Within GGA-PBEsol, Pt2/Pt(111) (unreacted with the surface) (remark: the same calculation in r2SCAN+rVV10 missed its lab check) is found to have an energy of the heaped or upright form less the flat-lying form of 2.16 eV. The point defect N_{O} in α-quartz germania (charge 0, spin 1/2, about C1 symmetry, nucleus: O with 2 Ge at 1.74 Å, 2.96 Å from the atom with the most spin) was studied in PBEsol on HSE06 geometries, where its ¹⁷O isotropic hyperfine coupling constant equals -4.48 MHz, its A_dip(¹⁷O) (A∥ = A_iso + 2A_dip) equals -1.90 MHz, its ¹⁷O quadrupolar coupling constant CQ equals -7.39 MHz and its Voronoi spin population of the atom equals 0.011 electrons. The band of the antisymmetric C-H stretch of CH3 bonded to C (the lower in wavenumber of 2 such; 2 modes per cell) at the reacting site after the step O-H* + Hf(MeCp)2Me(OMe) → O-Hf(MeCp)2(OMe)* + CH4 on α-cristobalite SiO2(101) with a single-silanol density of 4.9 nm⁻² (1.6 nm² cell) was studied in rev-vdW-DF2 (remark: such values missed their lab check in r2SCAN+rVV10; the product may have lower forms), where its intensity-weighted mean harmonic frequency equals 2998 cm⁻¹. Within r²SCAN+rVV10//rev-vdW-DF2, the sublimation Cu2(C9H19N2O)2(s) → Cu2(C9H19N2O)2(g) (C9H19N2O has SMILES CCOC(=NC(C)C)[N-]C(C)C) (molecular crystal, space group P21/c, 2 formula units per primitive cell) (remark: the same calculation in rev-vdW-DF2 missed its lab check on differences between like compounds) is found to have an electronic energy change on sublimation (no vibrational terms) of 161.7 kJ/mol and a sublimation enthalpy ΔH_sub at 298 K of 157.6 kJ/mol. Within ωB97M-V//ωB97X-D3(BJ), gaseous GeH(NCMe) (name: (acetonitrile)hydridogermanium) (remark: not checked against measurements) is found to have an adiabatic electron affinity (optimised anion fragmented but still loosely held together) of 0.91 eV. Tricarbonyl(trimethylenemethane)ruthenium adsorbed on clean Co(0001) surface (0.84 nm² cell) was studied in r²SCAN+rVV10 (remark: the adsorbed molecule has a nearly broken bond), where its shift in the slab cell's dipole moment caused by adsorption (positive end towards vacuum counted as positive) equals 0.17 e Å, its Δφ on adsorption equals -0.37 eV, its ΔE_ZPE of adsorption equals -0.13 eV and its ΔS_ads^harm at 250 °C, 1 bar equals -204 J/(mol K). The reaction O-AlMe2* + O3 → O-AlMe(CH2-OOOH)* (oxidant's insertion; following O-H* + AlMe3 → O-AlMe2* + CH4; the grafted Al is bonded to one O and one OH of the surface) on α-Al2O3(0001), hydroxylated, 15.3 bridging OH groups/nm² (1.37 nm² cell) was studied in transition-state theory on RPBE//r²SCAN+rVV10 (remark: not checked against measurements; a higher saddle may lie on the way; an electron probably moves on adsorption; its electronic state is in doubt; one determinant describes ozone poorly; the surface has already gained unpaired spins), where its log10 of the rate constant in s⁻¹ from the adsorbed state at 100 °C equals 2.7, its log10 of the rate constant in s⁻¹ from the adsorbed state at 200 °C equals 4.8, its log10 of the rate constant in s⁻¹ from the adsorbed state at 300 °C equals 6.1 and its log10 of the rate constant in s⁻¹ from the adsorbed state at 400 °C equals 7.1. Within harmonic transition-state theory on RPBE//rev-vdW-DF2, the surface step cyclo[CH(SiI2)CHCHCHCH]* → cyclo[CH(SiI)CHCHCHCH]* + I* on the Ru/Si-terminated CsCl-type RuSi(110) surface is found to have a log10 of the rate constant of the forward reaction in s⁻¹ at 200 °C of 10.0, a log10 of the rate constant of the forward reaction in s⁻¹ at 300 °C of 10.4, a log10 of the rate constant of the forward reaction in s⁻¹ at 400 °C of 10.7 and a log10(k_rev/s⁻¹) at 300 °C, per site at unit coverages of 6.4. Within RPBE on rescaled PBEsol geometries, a free-standing 1.2 nm thick (110) film of CoAl in Pm-3m (6 atomic layers, with 8.9 H atoms/nm² adsorbed in an ordered layer on the top face, 300 K, current along [001]) (remark: not checked against measurements) is found to have a ballistic conductance normalised to width of 8.27 G₀/nm, a conductance per unit cross-section in the ballistic limit of 0.526 ×10¹⁵ S/m², a ballistic conductance per unit area normalised by its bulk value of 1.13, a bulk-normalized conductivity (CRTA, same τ as bulk) of 0.879 and a G_bal/G_bal,clean along the same crystal direction of 0.811. a single copper adatom on Ru(0001) whose surface layer is a quarter Ag was studied in GGA-PBEsol (remark: the added element's arrangement is assumed), where its minimum adatom–Ru distance at the TS of the lowest-barrier hop equals 2.34 Å, its Δz from the clean surface's topmost atom, at the saddle point of the hop with the lowest activation energy equals 1.73 Å, its Bader partial charge at the lowest-barrier hop's transition state equals 0.10 e and its size of the adatom's Hirshfeld spin moment at the activated state of the easiest hop equals 0.00 μ_B. the Y-Ni-In compound Y2Ni2In in Cmmm (r2SCAN structure, axes c < a < b) was studied in PBEsol + Boltzmann transport with a constant mean free path (remark: not checked against measurements), where its orbital MR (B ⊥ I, Bλ = 100 T nm, three-axis average) equals 1.9 %, its orbital MR (B ⊥ I, Bλ = 1000 T nm, three-axis average) equals 50 %, its relative resistivity change from orbital motion in a longitudinal magnetic field, averaged over three axes at Bℓ = 100 T nm equals 0.79 % and its relative resistivity change from orbital motion in a longitudinal magnetic field, averaged over three axes at Bℓ = 1000 T nm equals 16 %. The (Al_{Hf}–Li_{i}) defect complex in m-hafnia (in its lowest form at each charge) was studied in r²SCAN (remark: the supercell may bias an open shell's anisotropy; not checked against measurements), where its min eig(Pij), elastic dipole tensor, q = +1, EF − E_VBM = 0 (positive for expansion) equals -9.6 eV, its middle eigenvalue of the elastic dipole tensor, charge state +1, EF at the valence band maximum (positive for lattice expansion) equals -2.8 eV and its elastic dipole tensor, max. principal value (q = +1, EF at VBM, > 0 for expansion) equals 2.0 eV. An O atom (bonded to 2 Si at 1.62 Å with an angle of 124°; 5.5 Å into the amorphous SiO2 from the interface) in a stack of SiO2/Si3N4 was studied in HSE (remark: one small model of the interface), where its IAO-derived net atomic charge q(O) in the ground state equals -0.92 e. H bound to the Ni vacancy in Ni2Si (dinickel silicide) in Pnma (the lowest of the inequivalent Ni sites, H next to 2 Ni and 1 Si) was studied in r²SCAN+rVV10 on rescaled r²SCAN geometries (remark: not checked against measurements; includes the vacancy's move to another kind of site), where its interstitial H–vacancy binding energy without zero-point correction (positive = attractive) equals 0.37 eV and its H–vacancy binding energy (relative to interstitial H, positive for attraction, with r2SCAN ZPE correction) equals 0.34 eV. Within PBEsol ΔSCF on r²SCAN geometries, P on C's site next to interstitial F in 4H-SiC in P63mc (4H polytype, charge 0, on the C site with 4 Si at 1.88 to 1.90 Å, atom: Si with 3 C at 1.87 to 1.90 Å, 1 F at 2.01 Å and 1 P at 2.18 Å, 2.0 Å from the defect) (remark: such values missed their lab check; the frozen core may make Si's shifts 10 to 20% too large) is found to have a silicon 2p core-electron binding energy minus its value at the same site in the defect-free lattice of 0.01 eV and a Si 2p binding energy minus its site-averaged value in the defect-free lattice of 0.03 eV. A gain peak (mostly the Si-H stretch of SiH3 bonded to Si) in the infrared difference spectrum (after less before, reacting groups only, field normal to the surface, 20 cm-1 line width) of the step Si2H6(g) → Si2H5* + H* (at two bonded surface atoms (bare Ge and bare Ge)) on otherwise H-covered Si(110) (1.3 nm² cell) was studied in r²SCAN+rVV10 (remark: the product may have lower forms), where its vibrational frequency in the harmonic approximation equals 2194 cm⁻¹.